crystal, space group, case, theory, remark, surface energy [J/m²]
ZrPdIn₂(001), "Cmcm, #63", d_slab = 10.4 Å, HISS, doubtful: it includes the strain energy of another functional's geometry, 1.6
FePt₃Ga(100), "C2/c, #15", d_slab = 8.7 Å, HSE06, doubtful: it includes the strain energy of another functional's geometry, 1.5
Fe₃Co(100), "P4/nmm, #129", d_slab = 4.2 Å, GGA-PBEsol, -, 3.0
ordered AlAs₀.₄Sb₀.₆(11-20), "R3m, #160", d_slab = 8.4 Å, SOGGA, doubtful: it includes the strain energy of another functional's geometry, 0.6